Computed values

Compound & Symmetry & Case & observed & Functional & Result \\
\hline
LiOsO4 & No. 12 & - & - & r2SCAN & mass density 6.66 g/cm³; signed distance to the hull of all other phases (positive above) 69 meV/atom; cohesive energy (E_coh) 4.82 eV/atom \\
RaHfO3 & No. 221 & - & - & HSE06 & calculated minimum vertical gap between the valence and conduction bands 5.25 eV \\
aluminum trifluoride & No. 221 & - & AlF3 (R-3c): formation enthalpy -1510 kJ/mol (298 K) & r2SCAN & ΔHf -3.86 eV/atom \\
VCuZn2Ga2 & No. 123 & - & - & r2SCAN & maximum on-site magnetic moment 0.52 μB; magnetization 0.06 T; magnitude of the spin polarization at the Fermi level 21 %; energy change from FM to the most stable non-FM ordering 1 meV per magnetic atom \\
magnesium hafnate & No. 148 & - & - & a learned potential, which relaxed it where DFT didn't & MLIP-optimized volume 11.40 A^3/atom; MLIP formation energy of the MLIP-relaxed structure -3.522 eV/atom; ΔE_hull from MLFF-only structural relaxation 72 meV/atom \\
CsTaS3 & No. 36 & - & - & HSE06 & calculated minimum vertical gap between the valence and conduction bands 1.26 eV; calculated energy gap including spin-orbit interaction 1.26 eV \\
PtAu & No. 186 & - & - & r2SCAN & mass density 19.92 g/cm³; signed distance to the hull of all other phases (positive above) 32 meV/atom; cohesive energy (E_coh) 4.52 eV/atom; N(EF) 0.86 per eV per atom \\
ScNbSe2 & P63/mmc & no spin & - & r2SCAN & volume 18.8 A^3/atom \\